Ta-Rh-Pt-Zn compound TaRhPtZn (space group I-4m2, no. 119) | RPA@r2SCAN | formation energy: -0.6 eV/atom
RbScHf2O6 (space group P4/mmm) | r²SCAN | formation energy: -3.3 eV/atom
stannite-type Cu2MnGeSe4 | PET-OMat-S (machine-learned potential) | formation energy: -0.3 eV/atom
yttrium titanium tantalum oxide (YTiTa2O8) (space group P2, no. 3) | SevenNet-0 (machine-learned potential) | formation energy: -3.1 eV/atom
Mo2Ru5 (space group R-3m) | PET-OMAD-S (machine-learned potential) | formation energy: 0.1 eV/atom
Zr-Ni-Al compound Zr5Ni4Al (space group P4/m, no. 83) | MACE-MPA-0 (machine-learned potential) | formation energy: -0.4 eV/atom
Li3PSSe3 (space group Cm, no. 8) | GGA-PBEsol | formation energy: -0.8 eV/atom
ruthenium germanide (Ru3Ge) (space group Pm-3m, no. 221) | rVV10 (remark: doubtful) | formation energy: 0.3 eV/atom
lanthanum nickel palladium nitride (La4NiPdN4) (space group Cmmm, no. 65) | GGA-PBEsol | formation energy: -1.2 eV/atom
PbGeTeO6 (space group P-6c2, no. 188) | mBEEF | formation energy: -1.5 eV/atom
barium cobalt zinc nitride (Ba2CoZnN2) (space group Pmmm, no. 47) | PET-OMat-S (machine-learned potential) | formation energy: -0.3 eV/atom
lead arsenide (PbAs) (space group C2/m, no. 12) | rev-vdW-DF2 | formation energy: 0.1 eV/atom